First-principles data

LDA gives Cs$_{3}$HF$_{2}$ (Immm, orthorhombic) a shear modulus (VRH average) of 11.50 GPa, a Young's modulus E in the Hill approximation of 29.94 GPa, a Hill-averaged Poisson ratio of 0.302, a speed of sound (longitudinal, polycrystalline) of 2.921 km s⁻¹ and an aggregate shear-wave velocity V$_{S}$ of 1.556 km s⁻¹.